| crystal | system | theory | remark | result |
|---|---|---|---|---|
| CHCCHCHCCH(ads) → CHCCHCHCC(ads) + H(ads) on the Mo(111) surface | - | r2SCAN+rVV10//rev-vdW-DF2 | not checked against measurements | reaction energy (each species adsorbed separately) -0.31 eV |
| CHCHCHO(ads) → CHCHCO(ads) + H(ads) on the Cu(111) surface | - | optB88-vdW//rev-vdW-DF2 | not checked against measurements | reaction energy (each species adsorbed separately) 0.56 eV |
| β-Si$_3$N$_4$(0001) surface terminated with 6.0 OH nm⁻² and 6.0 NH nm⁻² | reaction Ru(dmbd)(CO)3 → Ru(dmbd)(CO)2* + CO (Ru(dmbd)(CO)3 = tricarbonyl(2,3-dimethylbutadiene)ruthenium), slab cell with a surface area of 1.50 nm² | r2SCAN+rVV10 | not checked against measurements; the slab has a lower form | reaction energy (from the separated reactants to the adsorbed products) 0.67 eV; reaction energy (from the separated reactants to the separated products) 0.83 eV; desorption energy of the gaseous product 0.16 eV |
| bare (100) face of TiN | reaction Ru(chd)(CO)3 → C9H7O3Ru* + H* (by C-H scission, on the surface's metal atoms; Ru(chd)(CO)3 = tricarbonyl(1,3-cyclohexadiene)ruthenium) at a full inhibitor layer of bis(dimethylamino)dimethylsilane (bound by SiMe2(NMe2)2 → SiC4H12N* + C2H6N*; 1.1 per nm²), less one molecule per cell,, slab cell with a surface area of 1.78 nm² | rev-vdW-DF2//r2SCAN+rVV10 | not checked against measurements; other bonds change too | reaction energy (from the separated reactants to the adsorbed products) 0.01 eV |
| RuH$_2$(PF$_3$)(ads) → RuH(PF$_3$)(ads) + H(ads) on the Ru(0001) surface | - | optB88-vdW//rev-vdW-DF2 | this method puts whole depositions too far uphill; a bond is so stretched that an adsorbate may be little more than its pieces; a ligand is bound by another atom than usual | reaction energy (each species adsorbed separately) -0.54 eV |
| clean α-Al$_2$O$_3$(0001) | ligand transfer O* + CF4 → O-CF3* + F*, which hands F to a top Al atom (originally bonded to 3 O), A = 1.37 nm² per surface cell | r2SCAN+rVV10 | not checked against measurements; other bonds change too | reaction energy (from the separated reactants to the product) -2.52 eV |
| O atom transfer from adsorbed CH$_3$O to the Si-terminated CoSi$_2$(111) surface, leaving CH$_3$* | - | optB88-vdW//rev-vdW-DF2 | not checked against measurements | reaction energy (each species adsorbed separately) -0.34 eV |
| bare Co(0001) | reaction MoOCl4 → MoCl4* + O*, 0.84 nm² cell | rev-vdW-DF2//r2SCAN+rVV10 | not checked against measurements; other bonds change too; the path was followed in a higher electronic state | reaction energy (from the separated reactants to the adsorbed products, with the surface annealed) -3.29 eV |